First-principles data

Task: estimate the scalar-relativistic MP2 result for a neutral Tc atom interacting with a neutral Hg atom in vacuum (lowest potential curve found, separated-atom asymptote set to zero) (remark: not checked against measurements).
Answer: interaction potential at an internuclear distance of 1.5 Å 34.66 eV, interaction potential at an internuclear distance of 1.6 Å 23.86 eV, interaction potential at an internuclear distance of 1.8 Å 11.22 eV, interaction potential at an internuclear distance of 2 Å 4.875 eV, interaction potential at an internuclear distance of 2.2 Å 1.840 eV and interaction potential at an internuclear distance of 2.4 Å 0.588 eV

Task: estimate the scalar-relativistic Hartree-Fock result for a neutral Sc atom interacting with a neutral Lu atom in vacuum (lowest potential curve found, separated-atom asymptote set to zero) (remark: not checked against measurements).
Answer: interaction potential at an internuclear distance of 0.3 Å 8469.8 eV, interaction potential at an internuclear distance of 0.35 Å 5637.1 eV, interaction potential at an internuclear distance of 0.4 Å 3857.1 eV, interaction potential at an internuclear distance of 0.45 Å 2680.4 eV, interaction potential at an internuclear distance of 0.5 Å 1907.1 eV and interaction potential at an internuclear distance of 0.6 Å 1039.9 eV

Q: What does scalar-relativistic MP2 give for an isolated Be⁰–Be⁰ atom pair (lowest potential curve found, separated-atom asymptote set to zero) (remark: not checked against measurements)?
A: The interaction potential at an internuclear distance of 1.2 Å is 6.584 eV, the interaction potential at an internuclear distance of 1.3 Å is 4.798 eV, the interaction potential at an internuclear distance of 1.4 Å is 3.565 eV, the interaction potential at an internuclear distance of 1.5 Å is 2.673 eV, the interaction potential at an internuclear distance of 1.6 Å is 1.868 eV and the interaction potential at an internuclear distance of 1.8 Å is 0.721 eV.

Q: What does scalar-relativistic LDA give for an isolated pair of neutral Br and Cs atoms (lowest electronic state found, relative to the separate atoms) (remark: not checked against measurements)?
A: The interaction potential at an internuclear distance of 0.3 Å is 11115.1 eV, the interaction potential at an internuclear distance of 0.35 Å is 7578.5 eV, the interaction potential at an internuclear distance of 0.4 Å is 5221.9 eV, the interaction potential at an internuclear distance of 0.45 Å is 3696.0 eV, the interaction potential at an internuclear distance of 0.5 Å is 2713.4 eV and the interaction potential at an internuclear distance of 0.6 Å is 1571.2 eV.

Task: estimate the scalar-relativistic Hartree-Fock result for an isolated pair of neutral V and Y atoms (lowest electronic state found, relative to the separate atoms) (remark: not checked against measurements).
Answer: interaction potential at an internuclear distance of 0.25 Å 9379.2 eV, interaction potential at an internuclear distance of 0.3 Å 6210.6 eV, interaction potential at an internuclear distance of 0.35 Å 4219.3 eV, interaction potential at an internuclear distance of 0.4 Å 2899.6 eV, interaction potential at an internuclear distance of 0.45 Å 2071.5 eV and interaction potential at an internuclear distance of 0.5 Å 1529.0 eV

Task: estimate the scalar-relativistic ωB97M-V result for an isolated pair of neutral B and Ir atoms (lowest electronic state found, relative to the separate atoms) (remark: not checked against measurements; lacks spin-orbit coupling, which matters here).
Answer: interaction potential at an internuclear distance of 1.3 Å 1.893 eV, interaction potential at an internuclear distance of 1.4 Å -1.714 eV and interaction potential at an internuclear distance of 1.5 Å -3.678 eV

Task: estimate the scalar-relativistic MP2 result for a neutral Ag atom interacting with a neutral Hg atom in vacuum (lowest potential curve found, separated-atom asymptote set to zero) (remark: not checked against measurements; less sure, as one determinant describes the pair poorly).
Answer: interaction potential at an internuclear distance of 1 Å 312.7 eV

Task: estimate the scalar-relativistic MP2 result for a neutral O atom interacting with a neutral Cl atom in vacuum (lowest potential curve found, separated-atom asymptote set to zero) (remark: not checked against measurements).
Answer: interaction potential at an internuclear distance of 0.1 Å 10138.2 eV, interaction potential at an internuclear distance of 0.125 Å 7122.4 eV, interaction potential at an internuclear distance of 0.15 Å 5266.7 eV, interaction potential at an internuclear distance of 0.2 Å 3142.6 eV, interaction potential at an internuclear distance of 0.25 Å 1990.7 eV and interaction potential at an internuclear distance of 0.3 Å 1316.4 eV

Q: What does scalar-relativistic MP2 give for an isolated pair of neutral Pd and Pb atoms (lowest electronic state found, relative to the separate atoms) (remark: not checked against measurements)?
A: The interaction potential at an internuclear distance of 0.7 Å is 1367.3 eV, the interaction potential at an internuclear distance of 0.8 Å is 810.5 eV, the interaction potential at an internuclear distance of 0.9 Å is 499.5 eV, the interaction potential at an internuclear distance of 1 Å is 318.0 eV and the interaction potential at an internuclear distance of 1.1 Å is 205.8 eV.

Task: estimate the scalar-relativistic CCSD(T) result for a neutral Cd atom interacting with a neutral I atom in vacuum (lowest potential curve found, separated-atom asymptote set to zero) (remark: not checked against measurements).
Answer: interaction potential at an internuclear distance of 1 Å 295.2 eV, interaction potential at an internuclear distance of 1.1 Å 187.8 eV, interaction potential at an internuclear distance of 1.2 Å 120.7 eV, interaction potential at an internuclear distance of 1.3 Å 78.54 eV, interaction potential at an internuclear distance of 1.4 Å 51.68 eV and interaction potential at an internuclear distance of 1.5 Å 34.19 eV

Task: estimate the scalar-relativistic CCSD(T) result for a neutral K atom interacting with a neutral Y atom in vacuum (lowest potential curve found, separated-atom asymptote set to zero) (remark: not checked against measurements).
Answer: interaction potential at an internuclear distance of 2.6 Å 0.897 eV, interaction potential at an internuclear distance of 2.8 Å 0.495 eV and interaction potential at an internuclear distance of 3 Å 0.263 eV

Q: What does scalar-relativistic r²SCAN give for a neutral I atom interacting with a neutral Hf atom in vacuum (lowest potential curve found, separated-atom asymptote set to zero) (remark: not checked against measurements; lacks spin-orbit coupling, which matters here)?
A: The interaction potential at an internuclear distance of 1.8 Å is 10.19 eV, the interaction potential at an internuclear distance of 2 Å is 2.199 eV, the interaction potential at an internuclear distance of 2.2 Å is -1.548 eV and the interaction potential at an internuclear distance of 2.4 Å is -3.142 eV.